Computed values

We ran r²SCAN on a crystalline HfMoN2 electrode on amorphous HfSiO4, interfacial oxygen 4.5 nm⁻² (remark: a learned potential made the glass; this method failed its lab check) and found that its effective work function is 4.747 eV. We ran r²SCAN on a HfW electrode on amorphous HfO2 (remark: a learned potential made the glass; this method failed a lab check: effective work function on HfO₂) and found that its effective work function is 3.491 eV. We ran r²SCAN on a crystalline W3TaC4 electrode on amorphous HfO2 (remark: a learned potential made the glass; this method failed its lab check) and found that its effective work function is 4.000 eV. When Ca3Co on amorphous HfO2 is calculated with r²SCAN (remark: a learned potential made the glass; this method failed a lab check: effective work function on HfO₂), the effective work function is 3.303 eV. We ran r²SCAN on a crystalline Nb3VN4 electrode on amorphous HfO2 (remark: a learned potential made the glass; this method failed its lab check) and found that its effective work function is 3.797 eV. We ran r²SCAN on a largely disordered NiZr electrode on amorphous HfO2, interfacial oxygen 2 nm⁻² (remark: a learned potential made the glass; this method failed its lab check) and found that its effective work function is 3.612 eV. When Re3Fe on amorphous Al2O3 is calculated with r²SCAN (remark: a learned potential made the glass; this method failed a lab check: effective work function on HfO₂), the effective work function is 4.261 eV. When a crystalline Zr3Nb electrode on amorphous HfSiO4, interfacial oxygen 7 nm⁻² is calculated with r²SCAN (remark: a learned potential made the glass; this method failed its lab check), the effective work function is 4.067 eV. When a crystalline MoC electrode on amorphous HfO2, interfacial oxygen 2 nm⁻² is calculated with r²SCAN (remark: a learned potential made the glass; this method failed its lab check), the effective work function is 4.309 eV. We ran r²SCAN on MgPt on amorphous HfO2 (remark: a learned potential made the glass; this method failed a lab check: effective work function on HfO₂) and found that its effective work function is 3.788 eV. When a crystalline WAlC2 electrode on amorphous ZrO2, interfacial oxygen 4.5 nm⁻² is calculated with r²SCAN (remark: a learned potential made the glass; this method failed its lab check), the effective work function is 3.923 eV. We ran r²SCAN on Co3Zr on amorphous ZrO2 (remark: a learned potential made the glass; this method failed a lab check: effective work function on HfO₂) and found that its effective work function is 4.011 eV.